With r²SCAN, we obtain for Cl on Sc's site in ScAl in Pm-3m (remark: may depend on the cell's size) a defect relaxation volume (216-site supercell) of 11.6 Å3, a distance from the point-defect atom to the closest scandium atom of 2.61 Å, a Δr(Cl), displacement of the defect atom from the site centre of 0.50 Å and a Bader net charge of the chlorine atom forming the defect of -0.94 e. With r2SCAN ΔSCF, we obtain for a Ga atom (with a share of the trapped electrons; neighbours O at 1.85, 1.89 and 1.91 Å; nearest metal Ga at 2.57 Å; 1.72 Å from the defect) at an O vacancy (charge 0; the missing O was bonded to 1 In and 2 Ga; nearest metals Ga at 1.5 Å, Ga at 1.7 Å, In at 2.4 Å, In at 3.2 Å and Ga at 3.6 Å) in amorphous phase of InGaZnO₄ (3 K/ps quench) (remark: not checked against measurements; a learned potential made the glass) a gallium 2p core-level binding energy minus its mean value in the film without defects of -0.20 eV. With ωB97M-V//r2SCAN+rVV10, we obtain for the etch step (*Si)Si(OH)3 + HF(g) → *SiH + SiF(OH)3(g) (HF breaking the last Si-Si back bond; once the site has reacted with 2 H2O) on Si(111) with one H on each top Si atom (1.15 nm² surface cell) (remark: r2SCAN+rVV10 missed its lab check on barriers) an activation energy from the adsorbed state of 1.79 eV, a saddle-point energy relative to the separated reactants of 1.30 eV and a reverse barrier height referenced to the adsorbed products of 3.52 eV. With transition-state theory on rev-vdW-DF2//r2SCAN+rVV10, we obtain for the reaction Mo(NtBu)2(NMe2)* + H2 → MoH(NtBu)(NHtBu)(NMe2)* on amorphous Al2O3 with 7.2 OH per nm², carrying the product of O-H* + Mo(NtBu)2(NMe2)2 → O-Mo(NtBu)2(NMe2)* + HNMe2 (2.22 nm² cell, gas at 10 Pa) (remark: not checked against measurements; one patch of a glass that a learned potential made; the precursor's own reaction is doubtful; the product can fall back, so it assumes a further step that takes 1 s; the slab has a lower form; with estimated vibrations) a log10(r_net / s⁻¹) per site at 150 °C, competing reactions neglected of -15.6, a log10(r_net / s⁻¹) per site at 250 °C, competing reactions neglected of -12.2, a log10(r_net / s⁻¹) per site at 350 °C, competing reactions neglected of -11.6 and a log10(r_net / s⁻¹) per site at 450 °C, competing reactions neglected of -11.6. Calculations on the gas-phase dissociative electron attachment e⁻ + GeH3(vinyl) → GeH2(vinyl)⁻ + H with r2SCAN-D4//ωB97X-D3(BJ) (remark: not checked against measurements) yield a thermodynamic energy threshold E_thr at 0 K of 1.84 eV. With ωB97M-V without VV10//ωB97X-D3(BJ), we obtain for gaseous AsHMe2 (name: dimethylarsine) a dipole moment of 0.92 D. With r2SCAN+rVV10, we obtain for a Cu self-adatom on Cu(111) with 25 at.% Bi in the outermost layer (remark: the added element's arrangement is assumed) an energy change for site exchange with a surface atom of -0.703 eV. With transition-state theory on r2SCAN+rVV10, we obtain for tricarbonyl(trimethylenemethane)ruthenium adsorbed on a full inhibitor layer of trimethoxy(propyl)silane (bound by Si(nPr)(OMe)3 → SiC5H13O2* + CH2O* + ½ H2; 2.0 per nm²) on bare Mo(110) surface (10 Pa gas pressure, 1.54 nm² cell) (remark: not checked against measurements; with estimated vibrations) a base-10 logarithm of the equilibrium fractional coverage of the intact adsorbate at 250 °C, without reactions of -7.9.